Simulation summary

GW (G₀W₀@HSE06) predicts that GeC (germanium carbide) [P6_3/mmc] has a calculated energy band gap of 1.07 eV.
SevenNet-0 (machine-learned potential) gives BaAg2SnSe3Te [P1] a Hill-averaged shear modulus G_H of 8.12 GPa, a Hill Young's modulus E_H of 21.73 GPa, a Poisson's ratio from the Hill-averaged bulk and shear moduli of 0.338, a longitudinal wave speed c_L in a polycrystal of 2.426 km/s, a speed of sound (shear waves, polycrystal) of 1.200 km/s and a Debye temperature Θ_D from the average sound velocity of 127.9 K.